Compound & System & Method & Remark & Result \\
\hline
Si(111) with one H on each top Si atom & etch step (*Si)2Si(OH)2 + HF(g) → (*Si)SiF(OH)2 + *SiH (HF breaking the Si-Si back bond; once the site has reacted with 1 H2O), cell area 1.15 nm² & HSE06-D3(BJ)//r²SCAN+rVV10 & r2SCAN+rVV10 missed its lab check on barriers & forward activation barrier starting from the adsorbed reactant 1.74 eV; relative energy of the transition state, with the separated reactants as zero 1.23 eV; reverse activation barrier, E$_a$,rev 2.22 eV \\
low-cristobalite SiO$_2$(101) with 4.9 single silanol groups per square nanometre & reaction O-W(NtBu)2(NMe2)* + H2O → O-W(NtBu)2(OH)* + HNMe2 (co-reactant's ligand exchange; following O-H* + W(NtBu)2(NMe2)2 → O-W(NtBu)2(NMe2)* + HNMe2; the grafted W is bonded to one O of the surface), surface supercell of 1.63 nm² & RPBE//r²SCAN+rVV10 & r2SCAN+rVV10 missed its lab check on barriers & surface reaction barrier from the adsorbed reactant, E$_{act}$ 0.86 eV; ΔE‡ measured from the infinitely separated reactants 0.57 eV; reverse activation energy from the adsorbed products 0.68 eV; overall reaction barrier, maximum energy rise from any state to a subsequent state, including product desorption 0.86 eV \\
H-covered Si(001)-2×1 & reaction BCl3(g) + H* → BCl2* + HCl(g) (exchange with a surface group; the two bonds swap partners) at a surface Ge atom next to Si, 2.36 nm² cell & ωB97M-V//r²SCAN+rVV10 & not checked against measurements & surface reaction barrier from the adsorbed reactant, E$_{act}$ 1.65 eV; ΔE‡ measured from the infinitely separated reactants 1.33 eV; reverse activation energy from the adsorbed products 1.05 eV; overall reaction barrier, maximum energy rise from any state to a subsequent state, including product desorption 1.65 eV \\
amorphous Si$_3$N$_4$ with surface densities of 4.3 NH$_2$ and 4.3 NH per nm² & reaction CoCp(CO)2 → CoC7H5O2* (in which the surface's Si-N bond parts; CoCp(CO)2 = dicarbonyl(cyclopentadienyl)cobalt), supercell area of 1.16 nm² & optB88-vdW//r²SCAN+rVV10 & r2SCAN+rVV10 missed its lab check on barriers; its edge-sharing tetrahedra may be unusually reactive; one patch of a glass that a learned potential made; the slab has a lower form & E$_{TS}$ − E$_{IS}$, with the adsorbed state as initial state (IS) 1.48 eV; transition-state level, with the zero of energy at the separated reactants 0.67 eV \\